Computed values

LaRh(010) [Cmcm] on Ba₅Sb₄(100) [Cmce] was studied in r2SCAN+rVV10 (remark: this method failed a lab check: work of separation), where its W_sep equals 1.09 J/m2. Within r2SCAN+rVV10, CuSbS₂(001) [Pnma] on Ge₄As₂Te₇(0001) [R3̄m] is found to have a W_sep of 0.36 J/m2, a shortest film–substrate distance of 3.47 Å and a dipole potential step across the interface of 0.00 eV. Within r2SCAN+rVV10, PdCu₃(100) [Pm3̄m] on Ba₃SiO₅(001) [I4/mcm] (remark: this method failed a lab check: work of separation) is found to have a W_sep of 1.08 J/m2. Within r2SCAN+rVV10, Pt(111) on a V₂O₅(001) substrate (remark: this method failed a lab check: a work of adhesion's change between two substrates) is found to have a W_sep of 0.63 J/m2, an adhesion energy Wad (capped at twice the metal's surface energy) of 0.63 J/m2 and a Young contact angle θY of 134 deg. BaTiO₃(112̄0) [R3m] on CuInS₂(110) [I4̄2d] was studied in r2SCAN+rVV10, where its W_sep equals 1.21 J/m2, its shortest film–substrate distance equals 2.24 Å and its dipole potential step across the interface equals -1.12 eV. Within r2SCAN+rVV10, AuSn(101̄1) [P6₃/mmc] on HfO₂(111) [Fm3̄m] (remark: this method failed a lab check: work of separation) is found to have a W_sep of 0.58 J/m2. Within r2SCAN+rVV10, C2/c LuNbO4(010) on Pbcn BiVO4(010) is found to have a W_sep of 1.59 J/m2, a shortest film–substrate distance of 2.38 Å and a dipole potential step across the interface of 0.20 eV. Within r2SCAN+rVV10, HfPdSn(110) [F4̄3m] on CdZnTe₂(100) [P4̄m2] [zincblende (110)] is found to have a W_sep of 1.90 J/m2, a shortest film–substrate distance of 2.62 Å and a dipole potential step across the interface of 0.27 eV.